Formula, Case, Method, Remark, "log10 of the reactive sticking probability at 300 °C, assuming no blocking by the layer"
elementary step RuOF4* → RuF4* + O* on C2H5-covered Ru(0001) with 4.9 preadsorbed C2H5 per nm², 1.02 nm² cell, harmonic transition-state theory on RPBE//rev-vdW-DF2, "the layer has a lower arrangement that the search missed; the saddle has no imaginary mode on a rigid slab; the search may have missed a lower arrangement of the layer; any barrier to entering the layer is left out; may be too fast, as any rise to the separated fragments isn't counted", 0.0